Simulation summary

Q: What does HISS give for a film with its surfaces parallel to the (110) planes of Hf-Au-Ag compound HfAuAg (approximately 8 Å thick, with Cu on the outermost Ag sites)?
A: The computed band gap is 0.00 eV.

Task: estimate the LDA (VWN) result for the titanium tin selenide Ti2Sn3Se10 (C2/m).
Answer: computed band gap 0.00 eV